Simulation summary

We ran r2SCAN on CdAlAsSe (R3m) (-2% biaxial strain in the (0001) plane) and found that its energy relative to the unstrained cell is 8.241 meV/atom and its mean in-plane stress, positive in tension is -2.557 GPa.
We ran PBEsol on ordered In0.25Al0.75P0.5As0.5 (R3m) (+2% biaxial strain in the (0001) plane, other dimensions held) and found that its energy relative to the unstrained cell is 9.881 meV/atom and its mean in-plane stress, positive in tension is 3.322 GPa.